Calculated properties

Formula  Space group  Case  Method  Remark  Result  expt.
HfRhIn5  P4/mmm  at 0.5 GPa  vdW-DF-cx  -  density of states N(E) averaged over approximately E$_{F}$ ± 0.2 eV 0.412 states/eV per atom  -
tetragonal KHBr$_{2}$  I4/mcm, No. 140  [001], [100] shear strain component = +4.5%  evGW0@r²SCAN  -  theoretical min. direct gap 7.288 eV  -
Mn2GeSe4  I-42m  -1.6% uniaxial strain along [001]  HSE12s  -  theoretical band gap 2.12 eV  -
Cs2ZnCl3F2  Amm2  +1% uniaxial strain along [010]  revTPSS  -  density of states N(E) averaged over approximately E$_{F}$ ± 0.2 eV 1.121 states/eV per atom  -
Au6Sn2Bi3Sb  Amm2  +0.8% uniaxial strain along [001]  HSE06  -  mean atomic volume 24.6 A^3/atom  -
hexagonal Sb$_{2}$O$_{3}$ (diantimony trioxide)  P6$_{3}$mc, No. 186  external pressure of 12 GPa  HSE06  -  a 7.213 Å; cell length c 5.542 Å; density ρ 7.754 g/cm^3; mean nearest-neighbour distance 2.055 Å; smallest first-neighbour distance of antimony 1.975 Å; maximum distance from Sb to its first-shell neighbors 2.167 Å  Sb2O3 (valentinite, orthorhombic, Pccn) at ambient pressure: density 5.8292 g/cm³ (X-ray)
tetragonal GeCl$_{2}$F  I4/mmm, No. 139  -  r2SCAN  -  theoretical band gap 1.27 eV  -
CaSnC2O6  R-3  -  r2SCAN  -  electron band mass 1.16 m₀  -
tetragonal Pt$_{2}$RhCo$_{4}$Ni  P4/mmm, No. 123  -  r2SCAN  -  minimum optical phonon frequency ω$_{min}$ at the Γ point (imaginary modes negative) 86.57 1/cm  -
orthorhombic Ta$_{3}$W$_{3}$Ti$_{2}$  Immm, No. 71  external pressure of 12 GPa  r2SCAN  -  density of states N(E) averaged over approximately E$_{F}$ ± 0.2 eV 0.965 states/eV per atom  -
monoclinic FeCoPd$_{4}$Si$_{10}$  C2/m, No. 12  -  PBEsol  -  mean atomic volume 12.9 A^3/atom  -
orthorhombic Yb$_{2}$AgAuIn$_{4}$  Amm2, No. 38  +1.5% [010] uniaxial strain  PBEsol  -  mean atomic volume 22.8 A^3/atom  -
rhombohedral MoAgCl$_{6}$  R$\bar{3}$, No. 148  +2% [1$\bar{1}$00] uniaxial strain  PBEsol  -  net magnetic moment μ 0.12 Bohr magnetons per atom  -
trigonal ZrTiSe$_{2}$Te$_{2}$  P$\bar{3}$m1, No. 164  -  OFR2  doubtful: it includes the strain energy of another functional's geometry  formation energy from the elements -1.10 eV atom⁻¹  -
cubic BaSrCrNbO$_{6}$  F$\bar{4}$3m, No. 216  AFM stacking of FM (001) layers  r2SCAN  doubtful  E − E(FM start) -31.22 meV per Cr atom  -
tetragonal HgBr (mercury(I) bromide)  I4/mmm, No. 139  lattice fixed to that of HgCl  rev-vdW-DF2  -  hole eff. mass (directional harmonic avg.) 0.530 m₀  -
trigonal MgCdBe$_{2}$S$_{4}$  P3m1, No. 156  -  PBEsol  without LO-TO splitting  top zone-centre optical mode 608 1/cm  -
tetragonal In$_{2}$GaPBi$_{2}$  I$\bar{4}$m2, No. 119  [001], [110] shear strain component = +2.4%  r2SCAN  -  density of states N(E) averaged over approximately E$_{F}$ ± 0.2 eV 0.040 states/eV per atom; total energy per atom referenced to zero strain 1.696 meV atom⁻¹; shear stress τ 0.707 GPa  -
monoclinic YNi$_{7}$Al$_{4}$  Pm, No. 6  -  rMS-RPBEl  -  density of states N(E) averaged over approximately E$_{F}$ ± 0.4 eV 0.477 states/eV per atom  -
DyRuNi  Imma  -3.6% biaxial strain in the (100) plane  PBEsol  -  maximum distance from Ni to its first-shell neighbors 2.534 Å; lattice strain perpendicular to the (100) planes 4.079 %  -
monoclinic C$_{2}$H$_{4}$N$_{2}$Te$_{2}$  P2$_{1}$/c, No. 14  -  LDA  doubtful  hole eff. mass (directional harmonic avg.) 1.032 m₀  -
trigonal Ag$_{2}$SnP$_{2}$  P$\bar{3}$m1, No. 164  -  PBEsol  -  mean atomic volume 19.1 A^3/atom  -
Li2GeI4  I4/mmm  -  SCAN  -  electron band mass 0.13 m₀  -
trigonal PbZn$_{7}$O$_{8}$  P3m1, No. 156  -  LDA  doubtful: it includes the strain energy of another functional's geometry  formation energy from the elements -1.57 eV atom⁻¹  -